When a (010) slab of LaAsS [Pnma] (film 3.9 angstroms in thickness) is calculated with HSEsol, the theoretical energy band gap is 0.00 eV.
We ran HSE06 on brannerite (Ti₂UO₆) (remark: doubtful) and found that its theoretical energy band gap is 1.32 eV.
When the (10-10) surface of CsMgBr3 [P63/mmc] (6.5 Å film) is calculated with evGW0@r2SCAN (remark: doubtful), the theoretical energy band gap is 7.69 eV.
When a (101) slab of Co₂RbSe₂ [I4/mmm] (film 3.7 angstroms in thickness) is calculated with PBEsol+DMFT, the theoretical energy band gap is 0.00 eV.
We ran TM on a (110) slab of AlRh₂Nb [P4/mmm] (film 6.1 angstroms in thickness) and found that its theoretical energy band gap is 0.00 eV.
When SrMo3W3S8 [P1] is calculated with r2SCAN, the theoretical energy band gap is 0.00 eV.
We ran TPSSh on GaAl₃Se₂S₂ [Cm] and found that its theoretical energy band gap is 2.16 eV.
When CaNiPN [P4/nmm] is calculated with PBEsol+DMFT, the theoretical energy band gap is 0.00 eV.
When a (100) slab of Sn₆Ni₄Ca [I-42m] (film 10.1 angstroms in thickness) is calculated with HSE06, the theoretical energy band gap is 0.00 eV.
We ran PBEsol on a (10-10) slab of Al₃CoTa₂ [P6₃/mmc] (film 4.4 angstroms in thickness) and found that its theoretical energy band gap is 0.00 eV.
When a (010) slab of Zr₅CaN₆ [C2/m] (film 9.7 angstroms in thickness) is calculated with HSE06, the theoretical energy band gap is 0.00 eV.
When MgSnCoF6 [P312] is calculated with HISS, the theoretical energy band gap is 5.71 eV.
When a (010) slab of Ag₂SiTe₃ [Imm2] (film 6.5 angstroms in thickness) is calculated with r2SCAN, the theoretical energy band gap is 0.00 eV.
We ran PBEsol+D3 on the (010) surface of CsBr3 [Pnma] (16.4 Å film) and found that its theoretical energy band gap is 2.12 eV.
When a (100) slab of Cu₂GeSSe₂ [Cmc2₁] (film 11.5 angstroms in thickness) is calculated with HSEsol+SOC, the theoretical energy band gap is 1.42 eV.
When Pb₂Nb [Fddd] is calculated with HSE06, the theoretical energy band gap is 0.00 eV.
When a (110) slab of Al₂GaAs₃ [Cmc2₁] (film 12.0 angstroms in thickness) is calculated with HLE17, the theoretical energy band gap is 2.15 eV.
When a (11-20) film of NiAuIn2 (about 8 Å thick, with Al for the outermost In) is calculated with MGGAC, the theoretical energy band gap is 0.00 eV.
We ran HSE06 on Nb₂Lu₅LaO₁₄ [C2/m] and found that its theoretical energy band gap is 4.45 eV.
We ran HSE06 on a (10-10) slab of Sn₂Ga₃NiY₃ [P-62m] (film 6.2 angstroms in thickness) and found that its theoretical energy band gap is 0.00 eV.
When a (110) slab of NiCo₂Rb₂S₄ [Fmmm] (film 7.3 angstroms in thickness) is calculated with r2SCAN+rVV10, the theoretical energy band gap is 0.00 eV.
When Al₈GaInAs₈Sb₂ [C2] is calculated with HSE06, the theoretical energy band gap is 1.53 eV.
When Ga2STe2 [Imm2] is calculated with HSE06, the theoretical energy band gap is 2.39 eV.
When the (010) surface of Rb3Li2I5 [Immm] (6.1 Å film) is calculated with HISS, the theoretical energy band gap is 4.84 eV.